First-principles data

rhombohedral Pb3Bi2Te6 (R-3m, No. 166) was studied in r²SCAN+rVV10, where its modulus of elasticity in shear equals 22 GPa and its Young's modulus equals 54 GPa.
Within r2SCAN, rhombohedral TmHO (R-3m, No. 166) (remark: 4f moments left out) is found to have a net magnetization of 0.0 Bohr magnetons per atom.
Within r²SCAN+rVV10, tetragonal Ga4GeSb2Se (I-42m, No. 121) is found to have a calculated smallest direct band-gap energy Eg,dir of 0.37 eV.
tetragonal CaIr2P2 (I4/mmm, No. 139) was studied in r2SCAN, where its enthalpy of formation equals -0.9 eV per atom.
trigonal BiGeTe3 (P-31m, No. 162) (temperature: 900, bands: hse06, carriers: holes, doping: 19) was studied in strained cells' stresses (r²SCAN+rVV10), where its P-wave modulus M as provided to AMSET equals 41 GPa.
Within the Bethe-Salpeter equation (on r²SCAN's bands), CuGaAlF7 (Cc) is found to have a Bethe-Salpeter binding energy Eb of the first singlet exciton of 1.908 eV, a ΔEST of 744.2 meV, a polarization-maximized oscillator strength of the lowest bright excitonic transition of 1.3 per nm³, a total oscillator strength of the lowest bright exciton of 0.43 per nm³, an offset above S1 of the lowest singlet exciton that is not optically dark of 1230 meV and an E(first bright exciton) − E(S1) of 1467 meV.
Within r²SCAN+rVV10, KB4N4 (P-6m2) is found to have a V/N of 18 Å3/atom.
Se2O5 (P21/c) was studied in r²SCAN+D4 (remark: without LO-TO splitting), where its maximum zone-center phonon frequency (no LO-TO splitting) equals 1007 1/cm.
Within r2SCAN, trigonal TmHF2 (P-3m1, No. 164) is found to have a modulus of elasticity in shear of 40.9 GPa and a Young's modulus of 103 GPa.
Within r2SCAN, tetragonal K2MgP (P4/nmm, No. 129) is found to have an enthalpy of formation of -0.5 eV per atom.
rhombohedral Mg3VO2N2 (R-3m, No. 166) was studied in r2SCAN (remark: the magnetic order is undecided), where its net magnetization equals 0.1 Bohr magnetons per atom.
Within r²SCAN+U+rVV10, tetragonal Ni6CrO8 (P-4m2, No. 115) is found to have a net magnetization of 0.0 Bohr magnetons per atom.
cubic Be3CoSe4 (P-43m, No. 215) (temperature: 300) was studied in Boltzmann equation in r²SCAN (remark: without scattering by spins), where its lattice thermal conductivity (κxx + κyy + κzz)/3 at room temperature (r2SCAN, BTE) equals 39.10 W/mK, its κ_lat along the lowest-conductivity axis (T = 300 K, r²SCAN) equals 39.1 W/mK and its max-to-min anisotropy ratio of the phonon thermal conductivity at room temperature from r²SCAN BTE calculations equals 1.00.
The (010) surface of Mn3RhPd2 (C2/m) was studied in r2SCAN, where its workfunction equals 4.4 eV.
tetragonal CuPdO2 (P42/mmc, No. 131) (temperature: 300) was studied in Boltzmann equation in PET-MAD, on a structure that the potential relaxed and DFT didn't, where its mean lattice thermal conductivity κL at room temperature (BTE, machine learning potential) equals 31.10 W/mK, its BTE-calculated κ_latt in the direction of easiest heat flow at room temperature (ML interatomic potential) equals 33.86 W/mK, its smallest eigenvalue of κ_lat (ML potential, phonon BTE, T = 300 K) equals 29.71 W/mK, its κL anisotropy (max/min) at room temperature from the phonon BTE with an ML potential equals 1.14, its mean lattice contribution to the thermal conductivity at room temperature with all elements monoisotopic (Boltzmann equation, machine-learnt potential) equals 32.20 W/mK and its average phonon linewidth-to-frequency ratio at room temperature from the Boltzmann transport equation with a machine-learned interatomic potential equals 1.05 %.
a (110)-oriented tetragonal CaTiPd2Bi2 surface (I-42d, No. 122) was studied in r2SCAN, where its γ_surf equals 1.0 J/m².